Computed values

Mg4S3Te (space group Pm), +2.25% uniaxial strain along [010] by PW91 -> electron effective mass m* 0.23 m0
InGa4AlN6 (space group P3m1), -2% uniaxial strain along [0001] by revPBE -> electron effective mass m* 0.18 m0
monoclinic ZrGeSiO<sub>6</sub> (space group P2, #3), lattice fixed to that of TiGeSiO<sub>6</sub> by DFT (PBEsol) -> electron effective mass m* 0.61 m0
monoclinic KTlH<sub>4</sub>N<sub>2</sub> (space group Pm, #6) by DFT-LDA -> electron effective mass m* 0.48 m0
trigonal In<sub>2</sub>GaAl<sub>3</sub>N<sub>6</sub> (space group P31m, #157), [0001] axis strained uniaxially by -2.4% by DFT (PBE) -> electron effective mass m* 0.18 m0
monoclinic Mg<sub>5</sub>ZnO<sub>6</sub> (space group C2/m, #12), shear strain of +3% between the [001] and [010] directions by DFT (PBE) -> electron effective mass m* 0.33 m0
BaPbTi2O6 (space group Pmm2), -3% biaxial strain in the (100) plane by DFT (PBE) (remark: doubtful) -> electron effective mass m* 0.82 m0
orthorhombic Ge<sub>2</sub>ZrSiO<sub>6</sub> (space group Pmm2, #25), lattice fixed to that of Ge<sub>2</sub>ZrTiO<sub>6</sub> by r2SCAN meta-GGA -> electron effective mass m* 0.43 m0
beta-GaS by PBE+D3(BJ) (remark: doubtful) -> electron effective mass m* 0.58 m0
tetragonal NaLaHf<sub>2</sub>O<sub>6</sub> (space group P4/mmm, #123) by DFT (PBEsol) (remark: doubtful) -> electron effective mass m* 0.60 m0
orthorhombic LiC (space group Immm, #71) by DFT (PBE) -> electron effective mass m* 0.60 m0
monoclinic ZrSi<sub>3</sub>O<sub>8</sub> (space group Pm, #6) by DFT (PBE) (remark: doubtful) -> electron effective mass m* 1.30 m0
rutile SnO<sub>2</sub> (space group P4<sub>2</sub>/mnm, #136), -1.6% equibiaxial strain in (001) by revTPSS -> electron effective mass m* 0.18 m0 [experiment: unstrained SnO2 (rutile, P42/mnm): electron mass 0.24 m_e]
monoclinic TiSiO<sub>4</sub> (space group P2, #3) by PBEsol+U -> electron effective mass m* 1.80 m0
tetragonal Pb<sub>2</sub>TiSnO<sub>6</sub> (space group P4mm, #99) by r2SCAN meta-GGA -> electron effective mass m* 0.83 m0
monoclinic HfZrO<sub>4</sub> (space group Pc, #7), P = 3 GPa by r2SCAN meta-GGA -> electron effective mass m* 1.50 m0
tetragonal In<sub>2</sub>GaAl<sub>3</sub>P<sub>6</sub> (space group P-4m2, #115) by optB88-vdW (remark: doubtful) -> electron effective mass m* 0.31 m0
trigonal ZrSnS<sub>3</sub>Se (space group P3m1, #156) by rev-vdW-DF2 -> electron effective mass m* 0.55 m0
orthorhombic Bi<sub>4</sub>O<sub>4</sub>Cl<sub>3</sub>Br (space group Amm2, #38), -3% equibiaxial strain in (001) by PBE+D3(BJ) -> electron effective mass m* 0.38 m0
monoclinic Sc<sub>2</sub>Ti<sub>2</sub>O<sub>7</sub> (space group C2/m, #12), +1.5% (010) biaxial strain, out-of-plane dimension fixed by DFT (PBEsol) (remark: doubtful) -> electron effective mass m* 2.89 m0
rhombohedral In<sub>2</sub>Al<sub>3</sub>N<sub>5</sub> (space group R3m, #160), +2% (0001) biaxial strain, out-of-plane dimension fixed by DFT-LDA -> electron effective mass m* 0.16 m0
monoclinic Sc<sub>2</sub>GaAlO<sub>6</sub> (space group Cm, #8) by DFT (PBEsol) -> electron effective mass m* 0.57 m0
CdZnTe2 (space group P3m1), +1.6% uniaxial strain along [1-100] by GLLB-SC -> electron effective mass m* 0.10 m0
orthorhombic Pb<sub>2</sub>ZrTiO<sub>6</sub> (space group Imm2, #44) by DFT (PBEsol) (remark: doubtful: the cell's symmetry or starting geometry may have kept it from a lower structure) -> electron effective mass m* 0.82 m0